DFT results

At the DFT-LDA level, ScInO2 [No. 166] (remark: without LO-TO splitting) shows a maximum zone-center phonon frequency (no LO-TO splitting) of 612 1/cm.

According to DFT (PBEsol), Nb2AlC MAX phase [P63/mmc] (remark: without LO-TO splitting) has a maximum zone-center phonon frequency (no LO-TO splitting) of 655 1/cm.

At the DFT (r2SCAN) level, CrTiNa2S4 [No. 10] (remark: without LO-TO splitting) shows a maximum zone-center phonon frequency (no LO-TO splitting) of 341 1/cm.

At the SevenNet-0 (machine-learned potential) level, Cd3La2Ca [No. 123] (remark: without LO-TO splitting) shows a maximum zone-center phonon frequency (no LO-TO splitting) of 129 1/cm.

According to PET-OMat-S (machine-learned potential), TiZrHfN3 [No. 156] (remark: without LO-TO splitting) has a maximum zone-center phonon frequency (no LO-TO splitting) of 541 1/cm.

At the hybrid DFT (HSE06) level, nickel germanide (NiGe) [No. 129] (-4.5% (110) biaxial strain, out-of-plane dimension fixed) (remark: without LO-TO splitting) shows a maximum zone-center phonon frequency (no LO-TO splitting) of 360 1/cm.

According to PET-OMat-S+D3(BJ) (machine-learned potential), GaInLi2O4 [No. 82] (remark: without LO-TO splitting) has a maximum zone-center phonon frequency (no LO-TO splitting) of 626 1/cm.

At the MACE-MPA-0 (machine-learned potential) level, YInCO [R-3m] (remark: without LO-TO splitting) shows a maximum zone-center phonon frequency (no LO-TO splitting) of 541 1/cm.

At the DFT-LDA level, PbCdSe2 [No. 26] (remark: without LO-TO splitting) shows a maximum zone-center phonon frequency (no LO-TO splitting) of 204 1/cm.

According to PET-OMat-S (machine-learned potential), AuCs3F6 [No. 2] (at 4 GPa) (remark: without LO-TO splitting) has a maximum zone-center phonon frequency (no LO-TO splitting) of 572 1/cm.

According to DFT (r2SCAN), AlKSbH [No. 160] (+1% (0001) biaxial strain) (remark: without LO-TO splitting) has a maximum zone-center phonon frequency (no LO-TO splitting) of 1608 1/cm.

According to HSE06+D3, HOF [No. 19] (remark: without LO-TO splitting) has a maximum zone-center phonon frequency (no LO-TO splitting) of 3444 1/cm.

According to DFT (PBEsol), LiNaRbSb [No. 160] (remark: without LO-TO splitting) has a maximum zone-center phonon frequency (no LO-TO splitting) of 299 1/cm.

According to DFT (r2SCAN), CoZr2Si2 [No. 12] (uniaxially strained by +1.6% along [010], zero transverse strain) (remark: without LO-TO splitting) has a maximum zone-center phonon frequency (no LO-TO splitting) of 406 1/cm.

At the N12 level, sodium tetraiodoaluminate (NaAlI4) [No. 82] (in the CuAlI4 lattice) (remark: without LO-TO splitting) shows a maximum zone-center phonon frequency (no LO-TO splitting) of 347 1/cm.

According to PET-OMat-S (machine-learned potential), Mo5Nb2Ta [No. 139] (-0.5% (001) biaxial strain) (remark: without LO-TO splitting) has a maximum zone-center phonon frequency (no LO-TO splitting) of 249 1/cm.

According to DFT (r2SCAN), Y2La2O4TeSe [No. 38] (-1% (001) biaxial strain) (remark: without LO-TO splitting) has a maximum zone-center phonon frequency (no LO-TO splitting) of 587 1/cm.

According to SOGGA, VPbO2H [No. 123] (in the BaVO2H lattice) (remark: without LO-TO splitting) has a maximum zone-center phonon frequency (no LO-TO splitting) of 898 1/cm.

According to DFT (r2SCAN), TlKO2 [No. 160] (remark: without LO-TO splitting) has a maximum zone-center phonon frequency (no LO-TO splitting) of 431 1/cm.

At the PET-OMat-S (machine-learned potential) level, NbHfN2 [No. 51] (remark: without LO-TO splitting) shows a maximum zone-center phonon frequency (no LO-TO splitting) of 631 1/cm.

According to DFT (PBEsol), Pb2F2ClBr [No. 99] (remark: without LO-TO splitting) has a maximum zone-center phonon frequency (no LO-TO splitting) of 276 1/cm.

According to hybrid DFT (HSE06), SnGeSi6 [No. 25] (at 2 GPa) (remark: without LO-TO splitting) has a maximum zone-center phonon frequency (no LO-TO splitting) of 506 1/cm.

At the DFT (r2SCAN) level, ZnIn2GeO6 [R-3] (remark: without LO-TO splitting) shows a maximum zone-center phonon frequency (no LO-TO splitting) of 692 1/cm.

According to PET-OMAD-S+D3(BJ) (machine-learned potential), Pb3Zn2Te5 [No. 119] (remark: without LO-TO splitting) has a maximum zone-center phonon frequency (no LO-TO splitting) of 178 1/cm.